Computed values

According to r²SCAN, SrMgSn(PO₄)₂ (P-1, triclinic) (at a temperature of 300 K) has a frequency below which heat is carried (50%) of 39 cm-1 and a frequency below which heat is carried (90%) of 164 cm-1.

At the r²SCAN level, ZrTi2O6 (Cm) shows a vibrational free energy (50 K) of 72 meV/atom, a vibrational free energy (100 K) of 70 meV/atom, a vibrational free energy (200 K) of 63 meV/atom, a vibrational free energy (298 K) of 48 meV/atom, a vibrational free energy (600 K) of -32 meV/atom and a vibrational free energy (1000 K) of -193 meV/atom.

At the r2SCAN+U and HSE06 level, ZrTiMoO6 (Pc) shows an elastic constant (C46) of -1.1 GPa.

According to r²SCAN, the tin iridium selenide SnIrSe (P2₁/c, monoclinic) (at a temperature of 300 K) has a frequency below which heat is carried (50%) of 52 cm-1 and a frequency below which heat is carried (90%) of 108 cm-1.

According to r2SCAN+U, Ba₃Fe₂O₅Br₂ (I2₁3, cubic) has a magnetic moment of 0.00 μB per atom.

At the r2SCAN+SOC level, electrons in AgGaAl4S8 (P-42m) shows a Seebeck coefficient at 600 K (doping 1e+18 per cm³) of -585 μV/K, a Seebeck coefficient at 600 K (doping 1e+19 per cm³) of -390 μV/K, a Seebeck coefficient at 600 K (doping 1e+20 per cm³) of -220 μV/K and a Seebeck coefficient at 600 K (doping 1e+21 per cm³) of -114 μV/K.

At the HSE06+SOC level, electrons in Hf2Se3S (P-3m1) shows a Seebeck coefficient at 900 K (doping 1e+18 per cm³) of -646 μV/K, a Seebeck coefficient at 900 K (doping 1e+19 per cm³) of -511 μV/K, a Seebeck coefficient at 900 K (doping 1e+20 per cm³) of -319 μV/K and a Seebeck coefficient at 900 K (doping 1e+21 per cm³) of -155 μV/K.

At the HSE06 level, n-type conduction in ErB₂C₂ (P4/mbm, tetragonal) shows a Seebeck coefficient at 900 K (doping 1e+18 per cm³) of -12 μV/K, a Seebeck coefficient at 900 K (doping 1e+19 per cm³) of -12 μV/K, a Seebeck coefficient at 900 K (doping 1e+20 per cm³) of -12 μV/K and a Seebeck coefficient at 900 K (doping 1e+21 per cm³) of -11 μV/K.